Computed values

| Crystal | Space group | Case | Method | CBM effective mass [m_0] |
|---|---|---|---|---|
| C8H7BrO2 | P-1 | at 4 GPa | rVV10 | 5.93 |
| Au2MoO4 | Fd-3m | - | hybrid DFT (HSE06) | 1.30 |